Simulation summary

At the vdW-DF3-opt1 level, Tc2PdPtO8 [#2] shows a DOS within ~0.4 eV of EF of 0.584 states/eV per atom. At the r²SCAN+SOC level, the neutral Bi_Au defect (site 2 of 4) in Au8Cu4Bi [#12] (26 atoms/cell) shows a DOS within ~0.4 eV of EF of 0.346 states/eV per atom. According to HSE06 hybrid DFT, Zn substituting for In in MgSc2In [P4/mmm] (1 in 8) has a DOS within ~0.4 eV of EF of 0.553 states/eV per atom. At the HSE06 hybrid DFT level, Li substituting for Pd (site 6 of 7) in Pd13B2 [P-1] (1 in 26) shows a DOS within ~0.4 eV of EF of 0.424 states/eV per atom. According to HSE06 hybrid DFT, the neutral Zn_Ga defect in Zn3Ga3Al [#148] (28 atoms/cell) has a DOS within ~0.4 eV of EF of 0.246 states/eV per atom. According to optPBE-vdW, V3Cr [#123] has a DOS within ~0.4 eV of EF of 1.429 states/eV per atom. At the DFT (PBEsol) level, the neutral v_Zr defect in ZrTa3C4 [#139] (32 atoms/cell) shows a DOS within ~0.4 eV of EF of 0.252 states/eV per atom. According to DFT (PBEsol), PdNi2Ge2 [P1] has a DOS within ~0.4 eV of EF of 0.430 states/eV per atom. According to HSE06+D3(BJ), AgCuS6 [#2] has a DOS within ~0.4 eV of EF of 0.239 states/eV per atom. At the r2SCAN meta-GGA level, a neutral Ni-on-Ta antisite in TaNiSi [Pnma] (24-atom cell) shows a DOS within ~0.4 eV of EF of 0.518 states/eV per atom. At the HISS level, the neutral v_Pt defect (next to 4 Pt, 7 Zn and 1 Zr) in ZrPt6Zn5 [#12] (36 atoms/cell) shows a DOS within ~0.4 eV of EF of 0.207 states/eV per atom. According to DFT (PBEsol), CaRu2As2 [#139] has a DOS within ~0.4 eV of EF of 0.350 states/eV per atom. According to HSE06 hybrid DFT, the Ga_Al defect in CaCu2Al2 [#139] (1 of 10 replaced) has a DOS within ~0.4 eV of EF of 0.391 states/eV per atom. At the r2SCAN meta-GGA level, La2BiTe [#166] shows a DOS within ~0.4 eV of EF of 0.477 states/eV per atom. At the r²SCAN+SOC level, the Pb_Mo defect in A15 Mo3Al [#223] (1 of 24 replaced) shows a DOS within ~0.4 eV of EF of 0.512 states/eV per atom. At the DFT-LDA level, As substituting for P in YFe2GeP [I4mm] (1 in 5) shows a DOS within ~0.4 eV of EF of 0.692 states/eV per atom. According to r2SCAN meta-GGA, copper monoxide [#131] has a DOS within ~0.4 eV of EF of 0.566 states/eV per atom. According to r²SCAN+D3(BJ), the neutral v_Se defect (site 3 of 3) in HfTaSe3Te [#156] (24 atoms/cell) has a DOS within ~0.4 eV of EF of 0.371 states/eV per atom. According to HSE06 hybrid DFT, the Bi_Cd defect (site 1 of 2) in Cd4SnSe5 [#12] (1 of 12 replaced) has a DOS within ~0.4 eV of EF of 0.083 states/eV per atom. According to r2SCAN meta-GGA, the Ni_Rh defect (site 2 of 2) in NbRh [#51] (1 of 12 replaced) (remark: doubtful: the average over energy may be far from the value at the Fermi level itself, and can even change the other way) has a DOS within ~0.4 eV of EF of 0.845 states/eV per atom. According to HSE06 hybrid DFT, W substituting for Ti in NiAs-type TiSe [P63/mmc] (1 in 18) has a DOS within ~0.4 eV of EF of 0.438 states/eV per atom. At the DFT (PBEsol) level, the Pd_Ni defect (site 5 of 5) in Mn4Fe3Ni5 [#8] (1 of 15 replaced) (remark: not the ground state; doubtful) shows a DOS within ~0.4 eV of EF of 1.277 states/eV per atom, a spin polarization ratio near the Fermi energy of -7.70 %, a total magnetization of the cell of 19.81 μB and a largest local spin magnetic moment μ_spin of 2.139 μB. According to DFT-LDA, Sn substituting for Sc in rock-salt ScS [Fm-3m] (1 in 16) has a DOS within ~0.4 eV of EF of 0.522 states/eV per atom. According to DFT-LDA, PtTe [#166] has a DOS within ~0.4 eV of EF of 0.458 states/eV per atom. According to DFT-LDA, the Au_Ru defect (site 3 of 3) in Mo2Ru5 [#166] (x_Au = 5%) has a DOS within ~0.4 eV of EF of 1.131 states/eV per atom. According to HISS, Ti2NbB4 [#71] has a DOS within ~0.4 eV of EF of 0.204 states/eV per atom. At the DFT-LDA level, Sn substituting for In (site 1 of 4) in CaY2In9 [P4/mmm] (1 in 18) shows a DOS within ~0.4 eV of EF of 0.485 states/eV per atom. At the HSE06 hybrid DFT level, UNi4Zn [#216] shows a DOS within ~0.4 eV of EF of 0.676 states/eV per atom. At the r2SCAN meta-GGA level, Ta8Mo [#139] shows a DOS within ~0.4 eV of EF of 1.205 states/eV per atom. At the r2SCAN meta-GGA level, the Hg_In defect in Sr2Cu3InGe4 [#115] (1 of 4 replaced) shows a DOS within ~0.4 eV of EF of 0.317 states/eV per atom. According to r²SCAN+SOC, the Ge_Al defect in SrTiPt2Al [#119] (1 of 5 replaced) has a DOS within ~0.4 eV of EF of 0.786 states/eV per atom. According to DFT (PBEsol), the Ge_C defect in alpha-niobium hemicarbide [#62] (1 of 8 replaced) has a DOS within ~0.4 eV of EF of 0.541 states/eV per atom.